DFT results

Calculations on cadmium metavanadate (CdV2O6) [C2/m, monoclinic] with r²SCAN yield a field gradient Vzz (Cd) of 6.37 ×10²¹ V/m², a field gradient's asymmetry (Cd) of 0.61, a field gradient Vzz (V) of 1.56 ×10²¹ V/m², a field gradient's asymmetry (V) of 0.71, a quadrupole coupling size (V) of 1.96 MHz and a highest NQR line (V) of 0.398 MHz. Calculations on Sr2Te3O8 [C2/c] with r²SCAN yield a distance to the next valence band of 0.00 eV. With r²SCAN, we obtain for CsCl-type DyZn an interband ε2 (0.5 eV) of 18, an interband ε2 (0.75 eV) of 16, an interband ε2 (1 eV) of 15, an interband ε2 (1.25 eV) of 19, an interband ε2 (1.5 eV) of 21 and an interband ε2 (2 eV) of 19. With HSE06, we obtain for (C6H8N4)Cl2 [C2/m] a theoretical band gap of 3.64 eV.